Computed values

At the DFT (PBEsol) level, the (001) facet of FeAlGe in P4/nmm, No. 129 (21.9 Å thick film) shows a surface energy of 1.53 J/m².
At the DFT (r2SCAN) level, a neutral vacant Cu site in NiCu in R3̄m, No. 166 (36 atoms per supercell) shows a mean outward shift of the defect site's first shell of neighbours of -0.027 Å and a largest shift of a host atom of 0.034 Å.
According to DFT (PBEsol), In substituting for Pd (next to 4 Al and 8 Pd) in TaPd6Al in P4/mmm (1 in 24) has a density of states within about 0.4 eV of the Fermi level of 0.460 states/eV per atom.
At the hybrid DFT (HSE06) level, SrCaSO in I41md shows a calculated band gap of 3.79 eV.
According to PET-OMat-S (machine-learned potential), CaMgLa4Se3S3 in P2/m has a bulk modulus of 64 GPa.
At the DFT (r2SCAN) level, MnPd2O6 in P-31m shows a largest spin moment on one atom of 2.869 μB.
Experimentally, FeGe (B20, P213) has a saturation moment per atom of 0.5 μB (bulk, field-saturated helimagnet). According to HSE12s, hexagonal FeGe in P6/mmm has a net magnetic moment of 1.32 μB per atom.
At the r²SCAN+SOC level, Nb₃VN₄ in P3m1, No. 156 (remark: doubtful: it includes the strain energy of another functional's geometry) shows a formation energy of -0.92 eV per atom.
At the hybrid DFT (HSE06) level, ordered Ga₀.₈Al₀.₂Sb in F222, No. 22 shows a density of states within about 0.4 eV of the Fermi level of 0.341 states/eV per atom.
According to DFT (PBEsol), the (100) facet of YFe₂Ge₂ in I4/mmm, No. 139 (7.9 Å thick film) has a surface energy of 1.90 J/m².
According to r²SCAN+D4, a neutral vacant Cd site (site 6 of 6) in Cd₆HgTe₇ in R3m, No. 160 (42-atom cell, μi = μi(pure element)) (remark: doubtful: it includes the strain energy of another functional's geometry) has a formation energy of 2.85 eV.
At the hybrid DFT (HSE06) level, BaPtZn₃ in I4mm, No. 107 shows a density of states within about 0.2 eV of the Fermi level of 0.422 states/eV per atom.